Calculated properties

r2SCAN predicts that LaIr₂Ge (I4₁/amd, No. 141) has an ε′(633 nm) of 7.1 and an imaginary part of the relative permittivity at 633 nm of 22.

r2SCAN predicts that Ba₂Pd₆PtP (C2/m, No. 12) has an ε′(633 nm) of 3.0 and an imaginary part of the relative permittivity at 633 nm of 20.

r2SCAN predicts that Sc₂TaWC₄ (P2/m, No. 10) has an ε′(633 nm) of 6.8 and an imaginary part of the relative permittivity at 633 nm of 17.

r2SCAN predicts that Sc₃Zr₂Cu₃ (Immm, No. 71) has an ε′(633 nm) of -3.8 and an imaginary part of the relative permittivity at 633 nm of 17.

r2SCAN predicts that ReIr (P6̄m2, No. 187) has an ε′(633 nm) of 18 and an imaginary part of the relative permittivity at 633 nm of 23.

r2SCAN predicts that Sr₂AuIn₃ (Fmmm, No. 69) has an ε′(633 nm) of -9.1 and an imaginary part of the relative permittivity at 633 nm of 17.

r2SCAN predicts that PdPt₈B₅ (C2/m, No. 12) has an ε′(633 nm) of 1.9 and an imaginary part of the relative permittivity at 633 nm of 17.

r2SCAN predicts that Rh₃SnB (R3̄m, No. 166) has an ε′(633 nm) of 3.3 and an imaginary part of the relative permittivity at 633 nm of 33.